{"formula": "Ba2CaTi3O9", "sg": "P-3m1", "xc": "LDA+U", "electron effective mass m* [m₀]": 0.62}
{"formula": "CaF2", "sg": "Fm-3m", "case": "+1% (111) biaxial strain", "xc": "r2SCAN", "electron effective mass m* [m₀]": 0.56}
{"formula": "Pb2BiTaO6", "sg": "R-3", "case": "uniaxial ε_[11-20] = +2%, ε⊥ = 0", "xc": "PBE", "electron effective mass m* [m₀]": 0.63}
{"formula": "GeHf2O6", "sg": "C2", "xc": "mBJ", "electron effective mass m* [m₀]": 1.26}
{"formula": "InS", "sg": "C2/m", "xc": "PBE+D3(BJ)", "electron effective mass m* [m₀]": 0.28, "lab value": "InS (orthorhombic, Pnnm): electron mass 0.4 m_e"}
{"formula": "GeZrN2", "sg": "R-3m", "xc": "optB88-vdW", "remark": "doubtful: the gap is so narrow that the bands may be inverted", "electron effective mass m* [m₀]": 0.69}
{"formula": "TiCSi2O8", "sg": "P3", "xc": "PBE", "remark": "doubtful", "electron effective mass m* [m₀]": 3.41}
{"formula": "SnSi7C8", "sg": "Pm", "case": "+2.25% shear deformation between [010] and [001]", "xc": "GFN1-xTB (tight binding)", "electron effective mass m* [m₀]": 0.59}
{"formula": "rhombohedral BaTiO3", "case": "+1.2% (0001) biaxial strain", "xc": "LDA", "electron effective mass m* [m₀]": 0.95, "lab value": "BaTiO3 (P4mm): electron mass 6.5 m_e (n-type)"}
{"formula": "Li2TaNbS6", "sg": "R3", "xc": "PBEsol", "remark": "doubtful", "electron effective mass m* [m₀]": 0.32}
{"formula": "Ba2BiTaO6", "sg": "Pmm2", "xc": "PBE", "electron effective mass m* [m₀]": 1.13}
{"formula": "BaPbTi2O6", "sg": "Fm-3m", "xc": "PBEsol", "remark": "doubtful", "electron effective mass m* [m₀]": 0.61}
{"formula": "ZrSSe", "case": "sheet", "xc": "PBE", "electron effective mass m* [m₀]": 0.38}
{"formula": "Sr2ZnMoO6", "sg": "Fm-3m", "case": "-3% biaxial strain in the (110) plane", "xc": "LAK", "remark": "doubtful", "electron effective mass m* [m₀]": 1.68}
{"formula": "Mg2Cl3Br", "sg": "P-6m2", "xc": "PBEsol", "electron effective mass m* [m₀]": 0.36}
{"formula": "ScAl3N4", "sg": "Cm", "xc": "LDA", "remark": "doubtful", "electron effective mass m* [m₀]": 1.07}